When Zr8In4Al3Ga [I4/mmm] is calculated with r2SCAN-L, the mean density of states in a window of roughly ±0.4 eV centred on EF is 0.622 states/eV per atom.
We ran rev-vdW-DF2 on the neutral point defect Va_Cu in Ti5Cu2Al3 [P-1, No. 2] (30-atom host supercell) and found that its mean density of states in a window of roughly ±0.4 eV centred on EF is 0.971 states/eV per atom.
When the neutral point defect Va_W (4-fold site) in W3B2 [P4/mbm, No. 127] (30-atom host supercell) is calculated with MS0, the mean density of states in a window of roughly ±0.4 eV centred on EF is 0.396 states/eV per atom.
When the point defect Sn_Ni in CrB-type nickel monoboride (on 1 of 12 sublattice sites) is calculated with MS-B86bl, the mean density of states in a window of roughly ±0.4 eV centred on EF is 0.405 states/eV per atom.
We ran GGA-PBEsol on Hf substituting for Nb in NbCu2 [P6/mmm] (1 in 12) (remark: doubtful) and found that its mean density of states in a window of roughly ±0.4 eV centred on EF is 0.304 states/eV per atom.
We ran GAM on CaCuO2 [Cmmm, No. 65] and found that its mean density of states in a window of roughly ±0.4 eV centred on EF is 0.240 states/eV per atom.
We ran rev-vdW-DF2 on the point defect Sn_V in V2PdAuS4 [P-3m1, No. 164] (on 1 of 8 sublattice sites) and found that its mean density of states in a window of roughly ±0.4 eV centred on EF is 0.448 states/eV per atom, its spin polarization near the Fermi level is -4.10 %, its net spin magnetisation per cell is 1.46 μB and its max. atomic spin moment ms is 0.451 μB.
When Sn substituting for In (site 1 of 4) in RhIn5 [Pmma] (1 in 20) is calculated with HSE06, the mean density of states in a window of roughly ±0.4 eV centred on EF is 0.285 states/eV per atom.